First-principles data

crystal	space group	case	theory	result
MgHgSeTe	Pmm2	at the lattice parameters of CdHgSeTe	HSEsol	calculated lowest direct band-gap energy E_dir 1.055 eV
GeSi6C7	Imm2	-	PBEsol	formation enthalpy -0.18 eV atom⁻¹
Mg3CdWO6	R3m	-	PBEsol	formation enthalpy -1.87 eV atom⁻¹
BaRh2Sb2	I4/mmm	-	r²SCAN+rVV10	electronic density of states near the Fermi level (within about 0.2 eV) 0.811 states/eV per atom